With ωB97X-D3(BJ), we obtain for the abstraction In(CH$_3$)$_3$(g) + OH(g) → In(CH$_2$)(CH$_3$)$_2$(g) + H$_2$O(g) a Hirshfeld partial charge on the In atom of the first product of 0.58 e, a length of the newly formed O–H bond in the second product of 0.96 angstrom, a Mayer bond index for the O-H bond formed in the second product of 1.00 and a Hirshfeld atomic charge of O in the second reaction product of -0.33 e. Calculations on the abstraction reaction In(CH$_3$)$_3$ + Cl → In(CH$_2$)(CH$_3$)$_2$ + HCl in the gas phase with ωB97X-D3(BJ) yield a Hirshfeld partial charge on the In atom of the first product of 0.58 e, a length of the newly formed Cl–H bond in the second product of 1.28 angstrom, a Mayer bond index for the Cl-H bond formed in the second product of 0.99 and a Hirshfeld atomic charge of Cl in the second reaction product of -0.13 e.